Simulation summary

Pb4Sr4S4Te3Se (space group No. 160) by AM05 (remark: doubtful: it includes the strain energy of another functional's geometry) => SrPbSSe–SrPbSTe mixing energy (R3m endmembers as reference) 8.598 meV atom⁻¹
TiMoN2 (space group P-3m1), (10-10) surface, 4.9 Å film by r2SCAN meta-GGA => specific surface energy 1.95 J m-2
WHfSi2C4 (space group No. 156) by MS0 => density of states within about 0.4 eV of the Fermi energy 0.327 states/eV per atom
ferroelectric orthorhombic hafnium(IV) oxide, Y at the Hf position (Y_Hf), x_Y = 25% by r2SCAN meta-GGA => a 5.237 Å, b-axis lattice constant 5.175 Å, lattice constant c 5.192 Å, mean dopant-site bond length (CN = 7) 2.297 Å, relative change in volume per atom 5.333 %
Ti2CoCu (space group P4mm) by r2SCAN meta-GGA => total magnetic moment per atom 0.27 μB per atom
Ni3Co4FeB4 (space group No. 38) by HSE06 hybrid DFT => maximum spin magnetic moment on a single atom 2.996 μ_B
PtS2 (space group Fd-3m), (001) surface, 10.0 Å film by HISS+SOC => computed Eg 1.42 eV; vs observed: bulk PtS2 (P-3m1): band gap = 0.95 eV (layer-type structure)
Zr4Hf2Si3 (space group No. 38) by HSE06 hybrid DFT => bulk modulus 140 GPa